Computed values

[DD-r²SCANH with spin-orbit coupling] NaSnN in P63mc: computed band gap E_g = 2.02 eV
[DFT (r2SCAN)] TaTc2Si in Fm-3m: computed band gap E_g = 0.00 eV
[hybrid DFT (HSE06)] YAgSe2 in I41/amd: computed band gap E_g = 1.30 eV
[hybrid DFT (HSE06)] CsSnSb in Imm2: computed band gap E_g = 1.20 eV
[hybrid DFT (HSE06)] Na2Pb2O3 in R3c: computed band gap E_g = 3.01 eV
[an optimally tuned hybrid with spin-orbit coupling] CaIn2N2 in P63/mmc: computed band gap E_g = 1.21 eV
[r²SCAN+rVV10] MoO3·H2O in Cmc21: computed band gap E_g = 1.89 eV
[r²SCAN+rVV10] Na2SnO2 in Pbca: computed band gap E_g = 2.30 eV
[GW (G0W0 from r²SCAN)] Cs4BeSb2 in R-3m: computed band gap E_g = 2.22 eV
[hybrid DFT (HSE06)] Cs3Na3Bi2 in R-3m: computed band gap E_g = 0.62 eV
[hybrid DFT (HSE06)] MgInGaS4 in I-4: computed band gap E_g = 3.35 eV
[hybrid DFT (HSE06)] KBeH3 in Pm-3m: computed band gap E_g = 1.24 eV